DFT results

fragmentation Ta(NH₂)F₅(a) → TaF₅(a) + NH₂(a) on (101̄1)-oriented ε-TaN with nitrogen termination / harmonic transition-state theory on RPBE//rev-vdW-DF2 (remark: a bond is so stretched that an adsorbate may be little more than its pieces; the barrier may be far too high, as the path may not begin at the reactant's lowest pose) / decadic logarithm of the forward rate coefficient in s⁻¹ at 200 °C: 8.5 / decadic logarithm of the forward rate coefficient in s⁻¹ at 300 °C: 9.5 / decadic logarithm of the forward rate coefficient in s⁻¹ at 400 °C: 10.3
H-covered Si₀.₅Ge₀.₅(100) surface (2×1, 1 H on each dimer atom), etch step (*Si)2(*SiH)Ge(OH) + H2O(g) + H2O(g) → (*Si)(*SiH)Ge(OH)2 + *SiH + H2O(g) (H2O breaking the Ge-Si back bond, with a second H2O as the proton's relay), 1.22 nm² slab cell, reaction at the Ge with starting bonds of 1.81 Å to O and 2.40, 2.41 and 2.46 Å to Si, of which the 2.41 Å one is cleaved / transition-state theory on r2SCAN+rVV10 (remark: this method missed its lab check on barriers; one random arrangement of the alloy) / common logarithm of the rate coefficient in s⁻¹ for crossing the barrier from the adsorbed state at 25 °C: -20.1 / common logarithm of the rate coefficient in s⁻¹ for crossing the barrier from the adsorbed state at 250 °C: -6.6 / common logarithm of the rate coefficient in s⁻¹ for crossing the barrier from the adsorbed state at 600 °C: 0.6
InGaZnO₄ in the amorphous state, O atom (bonded to 2 Ga and 1 Zn at 1.83 to 1.94 Å), quenched structure 5, no defects / r2SCAN with semicore states (remark: such values missed their lab check; a learned potential made the glass) / C_Q(¹⁷O): 5.12 MHz
elementary step *SiI₃OC(CH₃)(CHC(CH₃)(O)) → *acac + *SiI₃ over CoSi₂(111) (Si-terminated), acac: acetylacetonate / harmonic transition-state theory on optB88-vdW//rev-vdW-DF2 (remark: the same calculation in rev-vdW-DF2 missed its lab check on barriers; only an estimate, as no saddle converged) / base-10 logarithm of the per-site reverse rate constant in s⁻¹ at 300 °C and unit coverages: -0.1 / common logarithm of the reaction probability per molecule striking the surface from the gas at 300 °C: -0.2
bare Ru(0001), reaction Ru(tmm)(CO)3 → Ru(tmm)(CO)2* + CO* (Ru(tmm)(CO)3 = tricarbonyl(trimethylenemethane)ruthenium) at a full inhibitor layer of ethanethiol (bound by EtSH → C2H5S* + ½ H2; 6.3 per nm²), less one molecule per cell,, 1.57 nm² cell, gas at 10 Pa / transition-state theory on optB88-vdW//r2SCAN+rVV10 (remark: not checked against measurements; a spectator ligand has slipped on or left its metal; from a constrained structure, not a true saddle; the inhibitors move aside, over an unknown barrier; the top may be a constrained point on the way into the layer; with estimated vibrations) / log10(k_rev/s⁻¹) at 250 °C: 1.5
SiCl₃F on the Si-terminated (101̄2) surface of TaSi₂ / RPBE//rev-vdW-DF2 (remark: the same calculation in rev-vdW-DF2 missed its lab check) / adsorption energy E_ads (negative = bound): 0.22 eV / formation energy (gas-phase reference states: HF, SiH₄, HCl, H₂): -3.00 eV
gaseous SnH(CF3)⁺, doublet, cation of: hydrido(trifluoromethyl)tin / ωB97X-D3(BJ) / zero-point vibrational energy: 0.508 eV / lowest normal-mode frequency (harmonic): 99 1/cm / max. harmonic vib. freq.: 1885 1/cm
amorphous Al2O3 with 7.2 OH per nm², etch step *Al + *OH + HF(g) + HF(g) → *Al-F + HF(g) + H2O(g) (HF turning OH into H2O, with a second HF as the proton's relay), 1.11 nm² cell / r2SCAN+rVV10 (remark: not checked against measurements; one patch of a glass that a learned potential made; the surface is metastable, as it has a lower form) / energy of the TS referenced to the separated reactants: -1.30 eV / reverse barrier from the adsorbed products: 0.49 eV / overall energy barrier, desorption included (largest energy rise from any state to any later state): 1.13 eV
polar orthorhombic (Pca21) Hf0.5Zr0.5O2 with Zn on 6.25% of the cation sites and compensating vacancies on 3.12% of the O sites, stress-free, one quasi-random Hf15Zr15Zn2O62 cell / HSE06 (remark: not checked against measurements) / bulk modulus (Voigt–Reuss–Hill average): 201 GPa / polycrystalline shear modulus in the Hill approximation: 97 GPa
oxygen vacancy in 5:1:6 amorphous In-Ga-Zn oxide (In:Ga:Zn cation ratio), structure 3, 162 atoms per cell / HISS + transition-state theory with r2SCAN prefactors (remark: a learned potential made the glass; not checked against measurements; the highest saddle's energy is only estimated; corrected for the glass's own relaxation) / activation energy for defect diffusion (charge +2, 100–400 °C): 1.47 eV / log10 of the diffusion prefactor in cm²/s (charge +2, 100 to 400 °C): -2.3
Al(C₂H₅)₃ adsorbed on the mixed aluminum/scandium-terminated (111) face of Al₃Sc already carrying 16.4 aluminum adatoms per square nanometer, surface cell area 1.16 nm² / rev-vdW-DF2 (remark: this method missed its lab check on clean surfaces; the surface itself rearranges; an adsorbed state may be short-lived) / adsorption energy E_ads (negative = bound): -1.46 eV / change in E_ads with respect to the pristine surface (positive = less strongly bound): -0.03 eV
gas-phase reaction Ru(C2H5)Cp(CO)2 + HOSiH2OSiH2OH → Ru(OSiH2OSiH2OH)Cp(CO)2 + C2H6, second reactant: a molecular model of a pair of neighbouring silanols; surface modeled: silica / r2SCAN-D4//ωB97X-D3(BJ) (remark: not checked against measurements; a proton relay through the neighboring OH wasn't searched, and can be far lower; a lower saddle may exist) / relative enthalpy ΔH of the singlet TS in step 1 of 2 at 298 K (separated reactants as zero): 109.5 kJ mol⁻¹
Ce-doped m-ZrO₂ (P21/c), 6.25 cat% Ce, zero stress, one Zr₃₀Ce₂O₆₄ special quasirandom structure (SQS) / r2SCAN+rVV10 / monoclinic angle β: 99.0 ° / V per cation: 35.52 Å³
a-In–Ga–Zn–O with cation ratio In:Ga:Zn = 1:3:6, Zn atom (bonded to 4 O; 3.27 Å from the defect) at interstitial H (charge +1; as a hydroxyl; nearest metals Zn at 2.5 Å, Zn at 2.7 Å, In at 2.7 Å, Zn at 2.7 Å and Ga at 2.8 Å) / r²SCAN (remark: not checked against measurements; a learned potential made the glass; includes a lasting rearrangement of the glass; without the cell's charged background, about 0.2 eV higher per unit of positive charge; with the core hole its sign may differ) / initial-state ΔBE(Zn 1s) vs. the Zn mean in the defect-free film: -0.05 eV / Zn 1s BE shift (initial state only, same atom, defective minus pristine): -0.01 eV
gaseous CF3OCF3, name: bis(trifluoromethyl) ether / ωB97X-D3(BJ) / zero-point vibrational energy: 0.937 eV
SiCl₂ surface species on tetragonal MoSi₂(110) with Mo and Si in the outermost layer / RPBE//rev-vdW-DF2 (remark: the same calculation in rev-vdW-DF2 missed its lab check on binding energies) / ΔG_ads (harmonic approximation, 200 °C, 10 Pa): -0.41 eV / ΔG_ads (harmonic approximation, 300 °C, 10 Pa): -0.16 eV / ΔG_ads (harmonic approximation, 400 °C, 10 Pa): 0.09 eV
pristine TiN(100), surface Ti atom (bonded to 5 N, and to N of the adsorbate; 0.1 Å below the adsorbate-free surface's top heavy atom) beside intact adsorbed trimethyl(pyrrolidino)silane, surface coverage 0.86 nm⁻² / r2SCAN+rVV10 / minimum bond distance r_min(Ti–N): 2.07 Å / maximum bond distance r_max(Ti–N): 2.13 Å / surface–adsorbate Ti–N bond length: 2.62 Å
Pca2₁ HfO₂:N (9.38% anion-site substitution, 4.69% of O sites vacant for charge compensation), zero stress, Hf₃₂O₅₅N₆ supercell, homogeneous polarization switching via the tetragonal phase / r2SCAN+rVV10 (remark: not checked against measurements; the reversed state isn't stable) / barrier to the t-phase: 19.7 meV per formula unit
Ag (elemental silver), interstitial O atom (Oᵢ), ground-state configuration along the migration path / PBEsol (remark: this method missed its lab check) / principal value of the isotropic elastic dipole tensor, P (positive = expansive): 9.5 eV
a-In–Ga–Zn–O with cation ratio In:Ga:Zn = 4:2:3, Zn atom (bonded to 4 O at 1.92 to 2.06 Å), quenched structure 3, no defects / r²SCAN (remark: such values missed their lab check; a learned potential made the glass) / ⁶⁷Zn quadrupolar coupling constant C_Q: 19.2 MHz / quadrupole asymmetry parameter η: 0.61
tetragonal P42/nmc ZrO₂ with La substituting 6.25% of the cation sites and charge-compensating vacancies on 1.56% of the O sites, zero stress, one Zr₃₀La₂O₆₃ special quasirandom structure (SQS) / LDA (remark: not checked against measurements) / computed bandgap (counting any defect levels): 3.86 eV
clean Si(001)-2×1 with −1.5% in-plane biaxial strain, reaction SiH3CH3(g) → SiH2CH3* + H* (dissociative adsorption) at the two atoms of one dimer (bare Si and bare Si), 2.29 nm² surface cell / RPBE//r2SCAN+rVV10 (remark: r2SCAN+rVV10 missed its lab check on barriers) / Ea from the adsorbed state: 0.36 eV / apparent barrier referenced to separated reactants: 0.32 eV / reverse reaction barrier: 1.92 eV
CdPt₂Zn (space group P4/mmm, No. 123) / LAK (remark: not checked against measurements) / AFS (sum of spin-up and spin-down): 26.5 Å⁻² / average Fermi velocity: 12.4 ×10⁵ m/s / N(EF): 0.227 states/(eV atom)
the reaction AlHF2* → AlHF* + F* on Al/Ir-terminated IrAl(110) / RPBE//rev-vdW-DF2 (remark: a bond is so stretched that an adsorbate may be little more than its pieces; the saddle has no imaginary mode on a rigid slab) / activation energy from the adsorbed reactant: 1.20 eV
hydroxylated monoclinic ZrO2(-111), with 4.5 bridging OH per nm², after replacing 4.5 OH per nm² by Cl, reaction OH(surface) + HCl(g) → Cl(surface) + H2O(g), 1.33 nm² cell / RPBE//r2SCAN+rVV10 (remark: not checked against measurements) / mean ΔE_rxn from zero up to this coverage: -0.26 eV / average ΔE of reaction over the coverage range from 3.0 per nm² to the present coverage: -0.02 eV
pristine AlN(101̄0), surface Al atom (bonded to 3 N, and to Cl of the adsorbate; level with the adsorbate-free surface's top heavy atom; Al-N 1.84 to 1.94 Å, Al-adsorbate Cl 2.24 Å; one of 2 alike) beside intact adsorbed TiCl4, surface coverage 1.08 nm⁻² / PBEsol ΔSCF on r2SCAN+rVV10 geometries (remark: its lab check passed, but had no case like this; partly dissociated, with a bond stretched by over 18%; its calibration, in a metal, may not carry over) / aluminum 2p3/2 ionisation energy referred to the adsorbate-free surface's vacuum level after calibration against a single measured line: 78.61 eV
reactant complex of the gas-phase ligand exchange Al(CH3CH(CH3)O)(CH3)2 + SiH2Cl2 → Al(CH3)2Cl + SiH2ClOCH(CH3)2, calculated as a singlet / PW6B95-D3(BJ)//ωB97X-D3(BJ) (remark: not checked against measurements) / H_rel (298 K, separated reactants as zero): -56.4 kJ mol⁻¹
aqueous Si–N cleavage of the Si(NH₂)F₂-NH₂ cluster model of SiN_x with water as the reactant and H₃PO₄ as the promoter, plus 3 explicit H2O, etchant conc. 1 M, proceeding associatively / LC-ωPBE-D3(BJ)/SMD//B3LYP-D4 (remark: this method missed its lab check) / G(INT3, adduct) − G(separated reactants) at 25 °C: -87.1 kJ mol⁻¹ / ΔG(separated reactants → adduct Int4) at 25 °C: -99.3 kJ mol⁻¹ / G(TS5, Si–O cleavage) − G(separated reactants) at 25 °C: -36.8 kJ mol⁻¹ / ΔG(INT5, adduct) at 25 °C relative to separated reactants: -57.2 kJ mol⁻¹ / Gibbs energy of the sixth transition state relative to the separated reactants (Si-O forms and H transfer, 25 °C): -35.7 kJ/mol / Gibbs free energy of intermediate 6 (adduct) relative to the separated reactants at 25 °C: -90.6 kJ mol⁻¹
P-doped silica glass (PSG, atomic P/Si = 1/8, Si₃₂P₄O₇₄ supercell), one He atom, single-cell bottleneck in a ring containing 6 silicon and 6 oxygen atoms, center-to-nearest-atom distance 2.11 Å in the pristine glass, closest approach 2.29 Å between He and O, evaluated at the transition state / r2SCAN+rVV10 (remark: the glass is a bond-switching model) / QTAIM charge of He: -0.02 e / largest single-atom displacement of the glass network: 0.22 Å / strain energy stored in the glass: 0.07 eV
ZrAl (space group Cmcm), Zr on Al's site / r2SCAN + dilute-defect thermodynamics with r2SCAN vibrations (remark: not checked against measurements; uses lower magnetic states in which it wasn't relaxed) / log10 of the equilibrium defect concentration per lattice site at 400 °C in the stoichiometric crystal: -10.0 / lg cd at thermal equilibrium, 400 °C, +0.2 at.% Al off stoichiometry, cd per lattice site: -17.3 / lg cd at thermal equilibrium, 400 °C, +0.2 at.% Zr off stoichiometry, cd per lattice site: -2.7
GaN (gallium(III) nitride), In on the Ga site (In_{Ga}), μi = μi(pure element) for every species / r2SCAN with HSE06 band edges (remark: not checked against measurements) / defect formation energy at mid-gap: 1.52 eV / thermodynamically stable charge state at EF = E_VBM + Eg/2: 0.00 e
an O vacancy in amorphous In-Zn oxide (In:Zn = 2:1) / r²SCAN (remark: a learned potential made the glass; not checked against measurements) / SD over sites of the lowest one-hop vacancy diffusion barrier, charge state +2: 0.21 eV